When Ga2GeSe in I-42d is calculated with r2SCAN+D3(BJ), the cell volume per atom is 23 A^3/atom.

When Ba2AuO2I in R-3m, no. 166 is calculated with PBEsol, the electron effective mass m* is 0.59 m0.

We ran HSE06@PBE on KCNSe in Pbcm, no. 57 and found that its calculated direct band gap is 4.713 eV.

When V_Hg[0] (site 1 of 3) in ordered Cd0.2Hg0.6Zn0.2Se in Imm2, no. 44 (calculated in a cell of 30 atoms) is calculated with HSE06 (remark: doubtful: the run may have ended in a false, metastable or unconverged electronic or spin state), the calculated largest gap near E_F is 0.718 eV and the calculated energy gap between occupied and unoccupied states is 0.000 eV.

We ran r2SCAN on the (110) surface of In6HgTe4 in P-1 (8.1 Å film) and found that its VBM depth below vacuum is 4.7 eV.

We ran PBEsol on Ta3MnRu2(110) surface in P4/mmm, no. 123 (slab thickness = 6.4 Å) and found that its calculated energy gap is 0.0 eV.

We ran PBEsol on CrIr3(111) surface in Pm-3m, no. 221 (slab thickness = 6.5 Å) (remark: doubtful) and found that its DOS near E_F (about ±0.2 eV) is 1.105 states/eV per atom and its highest spin moment of any atom is 1.890 Bohr magnetons.

We ran HSE03 on CaMg5Al2 in C2/m, no. 12 and found that its DOS near E_F (about ±0.4 eV) is 0.318 states/eV per atom.

We ran LDA on BaCaZnBi2(100) surface in Cmc21, no. 36 (slab thickness = 4.8 Å) (remark: doubtful: it includes the strain energy of another functional's geometry) and found that its E_surf is 0.8 J/m².

When Ni5Si(010) surface in Cmmm, no. 65 (slab thickness = 10.2 Å) is calculated with r2SCAN, the calculated energy gap is 0.0 eV.

We ran HSE06 on Au_Ag[0] (next to 4 Te) in AuAg5Te8 in I-4, no. 82 (28-atom supercell, referenced to the pure elements) (remark: doubtful: it includes the strain energy of another functional's geometry) and found that its formation enthalpy is 0.4 eV.

We ran TM on Pb substituting for Si in SrAuSi in P-6m2 (1 in 8) (remark: doubtful: it includes the strain energy of another functional's geometry) and found that its substitution energy E_sub is 0.4 eV.

We ran LDA on Mn6CN2 in P-31m, no. 162 and found that its DOS near E_F (about ±0.4 eV) is 1.009 states/eV per atom, its spin polarization ratio near the Fermi energy is 16.61 % and its highest spin moment of any atom is 1.839 Bohr magnetons.

We ran PBEsol on OsGe in P213 and found that its formation energy is 0.1 eV atom⁻¹.

We ran PBEsol on a neutral K vacancy in K2CdN12 in C2/m (45-atom cell) and found that its highest spin moment of any atom is 0.034 Bohr magnetons.

When Ca substituting for Sc in RbKSc2S4 in P-6m2 (1 in 8) is calculated with r2SCAN, the unit-cell parameter a is 3.857 Å, the c-axis lattice parameter is 14.94 Å, the average of the 6 shortest interatomic distances from the doping site is 2.766 Å and the volume change per atom is 1.708 %.